First-principles data

Cu (Fm-3m, No. 225), Si_Cu–Cl_Cu defect pair, 3.75 Å pair in a 108-site cell, parent sites 3.57 Å apart, 4 host atoms common to both first shells / DFT (r2SCAN) / closest Cl-Cu contact 2.50 Å / off-center displacement of Cl 0.19 Å